DFT results

Calculations on interstitial B at the coincidence interface of Si-terminated NiSi2(111) with Ti-terminated TiN(111) (ground-state solute site, one solute per 0.88 nm² of interface, lattice-matched at 7:12 surface cells with a 10.9° twist, TiN strained by -2.8% and -2.8%) with DFT-r2SCAN (remark: an idealized interface, with no sites tried inside the TiN) yield a nearest Si neighbor distance of the B solute of 2.06 Å, a nearest Ni neighbor distance of the B solute of 2.15 Å, a nearest Ti neighbor distance of the B solute of 2.33 Å, a Bader charge of the boron solute of -1.28 e and an atomic volume of the B solute (Voronoi) of 10.8 Å^3.